21R-SiC, In substituting for Si ($\mathrm{In_{Si}}$) (site 5 of 7), 14.3% In-doped by HSE06 hybrid DFT (remark: doubtful: the run may have ended in a false, metastable or unconverged electronic or spin state) => calculated maximum gap around the Fermi energy 0.758 eV, net spin magnetic moment per cell 0.000 μ_B, maximum atom-resolved spin moment 0.000 μ_B [measured: undoped SiC (21R, R3m): band gap 2.86 eV (4.2 K, indirect, exciton gap (exciton binding energy not added))]